{"compound": "the reaction Ru(PhEt)(chd)* + O* → Ru(chd)* + cyclo[C(CH2CH3)(O)CHCHCHCHCH]* on Ru(0001) precovered with 7.5 O per nm²", "system": "1.59 nm² cell, PhEt: ethylbenzene, chd: 1,3-cyclohexadiene", "method": "harmonic transition-state theory on optB88-vdW//rev-vdW-DF2", "remark": "the same calculation in rev-vdW-DF2 missed its lab check on clean surfaces' barriers; only an estimate, as no saddle converged; may be too fast, as any rise to the separated fragments isn't counted", "log10 of the forward rate coefficient in s⁻¹ per surface site at 200 °C, for unit coverages of the reactants": -5.8, "log10 of the forward rate coefficient in s⁻¹ per surface site at 300 °C, for unit coverages of the reactants": -2.5, "log10 of the forward rate coefficient in s⁻¹ per surface site at 400 °C, for unit coverages of the reactants": -0.2}
{"compound": "bare a-Al2O3", "system": "MoOCl4 adsorbed, 1.11 nm² cell", "method": "HSE06-D3(BJ)//r2SCAN+rVV10", "remark": "not checked against measurements; one patch of a glass that a learned potential made; the adsorbed molecule has a nearly broken bond", "energy of molecular adsorption, with negative values meaning bound [eV]": -2.47}
{"compound": "methyl-terminated OSG (SiCOH) with Me/Si = 1.0 (Si22C22O33H66 cell)", "system": "reaction Si-CH3 + HCl → Si-Cl + CH4 of one molecule with one Si-CH3 bond, at one 1.84 Å bond picked for a low transition state, with the attacked Si bonded to 3 O and 1 C, and the leaving C to 3 H and 1 Si at angles of 111°, 111° and 112° to the bond, at the transition state", "method": "r2SCAN+rVV10", "remark": "the glass is a bond-switching model", "imaginary frequency ωi of the unstable mode in an otherwise rigid glass [1/cm]": 155, "separation between the Si under attack and the departing C [Å]": 2.23, "Si···Cl separation of the attacked centre and the guest molecule's Cl [Å]": 2.71, "interatomic distance between the reacting molecule's Cl and the migrating H [Å]": 1.95, "internuclear distance r from the migrating H to the leaving-group C [Å]": 1.18}
{"compound": "chlorine-terminated Ge(110) surface", "system": "neutral Si atom on Ge's site, 1.36 nm² cell", "method": "HSE06-D3(BJ)//r2SCAN+rVV10", "remark": "r2SCAN+rVV10 missed its lab check; includes the strain of a crowded layer", "segregation energy, 6th atomic layer → first (top) atomic layer (negative = favourable) [eV]": -0.44, "segregation energy from the 6th to the 2nd atomic layer, negative if favorable [eV]": -0.01, "E_seg (layer 6 → layer 3), negative if favorable [eV]": -0.01, "segregation energy from the sixth to the fourth atomic layer, negative if favourable [eV]": 0.00}
{"compound": "Nb in place of one Ti atom 1.8 Å below the Si-terminated C54-TiSi2(111) surface", "system": "axes a < b < c", "method": "BEEF-vdW on rescaled rev-vdW-DF2 geometries", "remark": "the same calculation in rev-vdW-DF2 missed its lab check on pure metals; the clean surface is partly reconstructed", "ΔE_sub (Nb from Nb(s), Ti to Ti(s)) [eV]": 0.13}
{"compound": "the reaction CCHCH2CCCH2CH2CHO* + O* → CCHCH2CCCH2CH2CO* + OH* on Ir(211)", "method": "harmonic transition-state theory on rev-vdW-DF2", "remark": "this method missed its lab check on barriers", "log10 of the forward rate coefficient in s⁻¹ per surface site at 200 °C, for unit coverages of the reactants": -3.9, "log10 of the forward rate coefficient in s⁻¹ per surface site at 300 °C, for unit coverages of the reactants": -0.9, "log10 of the forward rate coefficient in s⁻¹ per surface site at 400 °C, for unit coverages of the reactants": 1.2, "log10 of the site-normalized backward rate constant in s⁻¹ at unit coverages, 300 °C": -3.7}
{"compound": "cubic boron nitride", "system": "titanium dopant on a boron site, charge +1, atom: B with 4 N at 1.53 to 1.57 Å, 2.6 Å from the defect", "method": "PBEsol ΔSCF on r2SCAN geometries", "remark": "such values missed their lab check, which had only other elements", "B 1s core-level binding energy shift from the defect-free crystal [eV]": 0.79}
{"compound": "alpha-cristobalite SiO2 (101) surface carrying 4.9 × 10¹⁴ single silanols/cm²", "system": "band of the Hf-O stretch of OH bonded to Hf (the higher in wavenumber of 2 such; one mode per cell) at the reacting site after the step Hf-O-H* + SiCl4 → Hf-O-SiCl3* + HCl (earlier: HfCl4 binds at O-H and loses Cl as HCl, then H2O replaces the grafted group's Cl with OH, releasing HCl (three times)), 1.6 nm² cell", "method": "r2SCAN+rVV10", "remark": "the product may have lower forms", "average length of the bonds undergoing the stretching vibration [Å]": 1.971, "Cartesian force constant of the bonded pair projected onto the bond axis [eV/Å²]": 19.0, "participation of the named motion in the band [%]": 53}